{"compound": "gaseous NF", "system": "name: nitrogen monofluoride", "method": "binary-encounter-Bethe (BEB) theory on Hartree-Fock orbitals with an ωB97M-V threshold", "remark": "not checked against measurements", "total ionization cross section at an incident electron energy of 200 eV [Å²]": 2.36, "total ionization cross section at an incident electron energy of 500 eV [Å²]": 1.56, "total ionization cross section at an incident electron energy of 1000 eV [Å²]": 0.990}
{"compound": "gaseous MoH2F4", "system": "name: tetrafluorodihydridomolybdenum", "method": "binary-encounter-Bethe (BEB) theory on Hartree-Fock orbitals with an ωB97M-V threshold", "remark": "not checked against measurements; Hartree-Fock's electronic state may differ from DFT's", "total ionization cross section at an incident electron energy of 200 eV [Å²]": 7.41, "total ionization cross section at an incident electron energy of 500 eV [Å²]": 4.94, "total ionization cross section at an incident electron energy of 1000 eV [Å²]": 3.15}
{"compound": "gaseous TiF3Cl", "system": "name: chlorotrifluorotitanium", "method": "binary-encounter-Bethe (BEB) theory on Hartree-Fock orbitals with an ωB97M-V threshold", "remark": "not checked against measurements; Hartree-Fock's electronic state may differ from DFT's", "total ionization cross section at an incident electron energy of 200 eV [Å²]": 7.24, "total ionization cross section at an incident electron energy of 500 eV [Å²]": 4.67, "total ionization cross section at an incident electron energy of 1000 eV [Å²]": 2.95}
{"compound": "gaseous FNO2", "system": "name: nitryl fluoride", "method": "binary-encounter-Bethe (BEB) theory on Hartree-Fock orbitals with an ωB97M-V threshold", "remark": "not checked against measurements", "total ionization cross section at an incident electron energy of 200 eV [Å²]": 4.30, "total ionization cross section at an incident electron energy of 500 eV [Å²]": 2.86, "total ionization cross section at an incident electron energy of 1000 eV [Å²]": 1.82}
{"compound": "gaseous CF3CH2CHF2", "system": "name: 1,1,1,3,3-pentafluoropropane", "method": "binary-encounter-Bethe (BEB) theory on Hartree-Fock orbitals with an ωB97M-V threshold", "remark": "not checked against measurements; its ionization threshold is unsure", "total ionization cross section at an incident electron energy of 200 eV [Å²]": 9.00, "total ionization cross section at an incident electron energy of 500 eV [Å²]": 5.99, "total ionization cross section at an incident electron energy of 1000 eV [Å²]": 3.82}
{"compound": "gaseous NbF4(NCO)", "system": "name: tetrafluoro(isocyanato)niobium", "method": "binary-encounter-Bethe (BEB) theory on Hartree-Fock orbitals with an ωB97M-V threshold", "remark": "not checked against measurements; Hartree-Fock's electronic state may differ from DFT's", "total ionization cross section at an incident electron energy of 200 eV [Å²]": 9.59, "total ionization cross section at an incident electron energy of 500 eV [Å²]": 6.37, "total ionization cross section at an incident electron energy of 1000 eV [Å²]": 4.06}
{"compound": "gaseous HfF3(OH)", "system": "name: trifluoro(hydroxo)hafnium", "method": "binary-encounter-Bethe (BEB) theory on Hartree-Fock orbitals with an ωB97M-V threshold", "remark": "not checked against measurements; Hartree-Fock's electronic state may differ from DFT's", "total ionization cross section at an incident electron energy of 200 eV [Å²]": 7.18, "total ionization cross section at an incident electron energy of 500 eV [Å²]": 4.75, "total ionization cross section at an incident electron energy of 1000 eV [Å²]": 3.02}
{"compound": "gaseous CF3OCHF2", "system": "name: difluoromethyl trifluoromethyl ether", "method": "binary-encounter-Bethe (BEB) theory on Hartree-Fock orbitals with an ωB97M-V threshold", "remark": "not checked against measurements", "total ionization cross section at an incident electron energy of 200 eV [Å²]": 8.18, "total ionization cross section at an incident electron energy of 500 eV [Å²]": 5.55, "total ionization cross section at an incident electron energy of 1000 eV [Å²]": 3.58}
{"compound": "gaseous AlOF2", "system": "name: difluorooxoaluminium", "method": "binary-encounter-Bethe (BEB) theory on Hartree-Fock orbitals with an ωB97M-V threshold", "remark": "not checked against measurements", "total ionization cross section at an incident electron energy of 200 eV [Å²]": 4.65, "total ionization cross section at an incident electron energy of 500 eV [Å²]": 3.05, "total ionization cross section at an incident electron energy of 1000 eV [Å²]": 1.94}
{"compound": "gaseous GaHFCl", "system": "name: chlorofluorohydridogallium", "method": "binary-encounter-Bethe (BEB) theory on Hartree-Fock orbitals with an ωB97M-V threshold", "remark": "not checked against measurements", "total ionization cross section at an incident electron energy of 200 eV [Å²]": 5.76, "total ionization cross section at an incident electron energy of 500 eV [Å²]": 3.68, "total ionization cross section at an incident electron energy of 1000 eV [Å²]": 2.34}
{"compound": "gaseous SiH2F2", "system": "name: difluorosilane", "method": "binary-encounter-Bethe (BEB) theory on Hartree-Fock orbitals with an ωB97M-V threshold", "remark": "not checked against measurements", "total ionization cross section at an incident electron energy of 200 eV [Å²]": 4.31, "total ionization cross section at an incident electron energy of 500 eV [Å²]": 2.75, "total ionization cross section at an incident electron energy of 1000 eV [Å²]": 1.73}
{"compound": "gaseous PO2Cl", "system": "name: chlorodioxophosphorus", "method": "binary-encounter-Bethe (BEB) theory on Hartree-Fock orbitals with an ωB97M-V threshold", "remark": "not checked against measurements", "total ionization cross section at an incident electron energy of 200 eV [Å²]": 6.21, "total ionization cross section at an incident electron energy of 500 eV [Å²]": 3.80, "total ionization cross section at an incident electron energy of 1000 eV [Å²]": 2.34}
{"compound": "gaseous BFCl2", "system": "name: dichlorofluoroborane", "method": "binary-encounter-Bethe (BEB) theory on Hartree-Fock orbitals with an ωB97M-V threshold", "remark": "not checked against measurements", "total ionization cross section at an incident electron energy of 200 eV [Å²]": 6.47, "total ionization cross section at an incident electron energy of 500 eV [Å²]": 3.88, "total ionization cross section at an incident electron energy of 1000 eV [Å²]": 2.37}
{"compound": "gaseous LuF3", "system": "name: lutetium trifluoride", "method": "binary-encounter-Bethe (BEB) theory on Hartree-Fock orbitals with an ωB97M-V threshold", "remark": "not checked against measurements; its ionization threshold is unsure; Hartree-Fock's electronic state may differ from DFT's", "total ionization cross section at an incident electron energy of 200 eV [Å²]": 6.28, "total ionization cross section at an incident electron energy of 500 eV [Å²]": 4.49, "total ionization cross section at an incident electron energy of 1000 eV [Å²]": 3.04}
{"compound": "gaseous CH3CF3", "system": "name: 1,1,1-trifluoroethane", "method": "binary-encounter-Bethe (BEB) theory on Hartree-Fock orbitals with an ωB97M-V threshold", "remark": "not checked against measurements", "total ionization cross section at an incident electron energy of 200 eV [Å²]": 6.14, "total ionization cross section at an incident electron energy of 500 eV [Å²]": 4.02, "total ionization cross section at an incident electron energy of 1000 eV [Å²]": 2.55}
{"compound": "gaseous CoF2(OH)", "system": "name: difluoro(hydroxo)cobalt", "method": "binary-encounter-Bethe (BEB) theory on Hartree-Fock orbitals with an ωB97M-V threshold", "remark": "not checked against measurements; Hartree-Fock's electronic state may differ from DFT's", "total ionization cross section at an incident electron energy of 200 eV [Å²]": 5.71, "total ionization cross section at an incident electron energy of 500 eV [Å²]": 3.90, "total ionization cross section at an incident electron energy of 1000 eV [Å²]": 2.53}